Simulation summary

Compound, Symmetry, Method, Shifted CNL position E_CNL − EC [eV]
orthorhombic MgZnIn2N2S2, "Pca21, orthorhombic", derived from HSE06 and from an estimate of the branch point (r²SCAN), 0.19